DFT results

At the r2SCAN level, WRuB [Pnma] shows a R(450 nm) of 56 %, a R(550 nm) of 54 %, a R(633 nm) of 58 % and a R(650 nm) of 58 %.
According to r2SCAN, La4Pt2O [I4/mmm] has a R(450 nm) of 31 %, a R(550 nm) of 50 %, a R(633 nm) of 48 % and a R(650 nm) of 47 %.
According to r2SCAN, HfNb2Ga2 [P4/mbm] has a R(450 nm) of 45 %, a R(550 nm) of 45 %, a R(633 nm) of 47 % and a R(650 nm) of 48 %.
At the r2SCAN level, MgNi9Ge2 [P4/mmm] shows a R(450 nm) of 62 %, a R(550 nm) of 67 %, a R(633 nm) of 67 % and a R(650 nm) of 68 %.
At the r2SCAN level, Sc3InO [Imma] shows a R(450 nm) of 49 %, a R(550 nm) of 45 %, a R(633 nm) of 49 % and a R(650 nm) of 50 %.
According to r2SCAN+rVV10, La2PS [R-3m] has a R(450 nm) of 28 %, a R(550 nm) of 22 %, a R(633 nm) of 12 % and a R(650 nm) of 10 %.
At the r2SCAN level, Sc6CP2Se3 [C2/m] shows a R(450 nm) of 35 %, a R(550 nm) of 35 %, a R(633 nm) of 30 % and a R(650 nm) of 29 %.
According to r2SCAN, Mg6RhIn2 [P-62m] has a R(450 nm) of 69 %, a R(550 nm) of 70 %, a R(633 nm) of 73 % and a R(650 nm) of 74 %.
At the r2SCAN level, TiCuAu [I4mm] shows a R(450 nm) of 43 %, a R(550 nm) of 48 %, a R(633 nm) of 50 % and a R(650 nm) of 51 %.
According to r2SCAN, CaNi4Ga8 [I4/mmm] has a R(450 nm) of 52 %, a R(550 nm) of 49 %, a R(633 nm) of 54 % and a R(650 nm) of 56 %.
According to r2SCAN, Ca5AgZn4 [P4/mmm] has a R(450 nm) of 54 %, a R(550 nm) of 51 %, a R(633 nm) of 52 % and a R(650 nm) of 58 %.
At the r2SCAN level, Mg2TaPd8 [C2/m] shows a R(450 nm) of 62 %, a R(550 nm) of 59 %, a R(633 nm) of 59 % and a R(650 nm) of 58 %.
At the r2SCAN level, Y4Cu3Ga [R-3m] shows a R(450 nm) of 41 %, a R(550 nm) of 42 %, a R(633 nm) of 45 % and a R(650 nm) of 46 %.
According to r2SCAN, YRuB [P-6m2] has a R(450 nm) of 57 %, a R(550 nm) of 51 %, a R(633 nm) of 56 % and a R(650 nm) of 56 %.
According to r2SCAN+U, AgNi2AuO4 [P-6m2] has a R(450 nm) of 21 %, a R(550 nm) of 16 %, a R(633 nm) of 24 % and a R(650 nm) of 22 %.
At the r2SCAN level, Y2Sn3 [P4/m] shows a R(450 nm) of 59 %, a R(550 nm) of 59 %, a R(633 nm) of 60 % and a R(650 nm) of 60 %.
According to r2SCAN, SrPd5Sb3 [Cmcm] has a R(450 nm) of 46 %, a R(550 nm) of 53 %, a R(633 nm) of 59 % and a R(650 nm) of 60 %.
At the r2SCAN level, Ba3Mg3Al8 [Immm] shows a R(450 nm) of 63 %, a R(550 nm) of 59 %, a R(633 nm) of 60 % and a R(650 nm) of 59 %.
At the r2SCAN level, SrMgGa [P4/nmm] shows a R(450 nm) of 45 %, a R(550 nm) of 62 %, a R(633 nm) of 61 % and a R(650 nm) of 60 %.
At the r2SCAN level, Sc4Ir2Ag [R-3m] shows a R(450 nm) of 39 %, a R(550 nm) of 45 %, a R(633 nm) of 50 % and a R(650 nm) of 50 %.
At the r2SCAN level, MgAgIn2 [I4/mmm] shows a R(450 nm) of 84 %, a R(550 nm) of 84 %, a R(633 nm) of 84 % and a R(650 nm) of 85 %.
At the r2SCAN level, BaCa2LaAu [P4/mmm] shows a R(450 nm) of 55 %, a R(550 nm) of 58 %, a R(633 nm) of 59 % and a R(650 nm) of 59 %.
At the r2SCAN level, HfNi4Cu [F-43m] shows a R(450 nm) of 50 %, a R(550 nm) of 62 %, a R(633 nm) of 69 % and a R(650 nm) of 68 %.
According to r2SCAN, Au2In2Ga [P21/m] has a R(450 nm) of 75 %, a R(550 nm) of 71 %, a R(633 nm) of 70 % and a R(650 nm) of 71 %.